First-principles data

Formula  Case  Functional  Remark  Quadrupole coupling C_Q of ⁶⁷Zn [MHz]
amorphous InZnO_x (In/Zn = 1/3)  Zn atom (bonded to 4 O at 1.94 to 2.15 Å), sample 7, generated by quenching, no defect introduced  r2SCAN with semicore states  such values missed their lab check; a learned potential made the glass; the sign means little, as η is near 1  -13.3
amorphous Ga-Zn oxide (Ga:Zn = 1:5)  Zn atom (bonded to 3 O; to 4 O without the defect; 3.98 Å from the defect) at interstitial H (charge +1; as a hydroxyl; nearest metals Zn at 2.4 Å, Zn at 2.5 Å, Zn at 2.6 Å, Zn at 2.6 Å and Ga at 2.8 Å)  LAK on r2SCAN geometries  such values missed their lab check; a learned potential made the glass  49.3
amorphous InZnO_x (In/Zn = 1/2)  Zn atom (bonded to 4 O; 2.80 Å from the defect) at an O vacancy (charge +2; the missing O was bonded to 2 In and 2 Zn; nearest metals Zn at 2.1 Å, Zn at 2.3 Å, In at 2.4 Å, In at 2.4 Å and Zn at 2.8 Å)  HSE06 on r2SCAN geometries  such values missed their lab check; a learned potential made the glass; includes a lasting rearrangement of the glass  34.3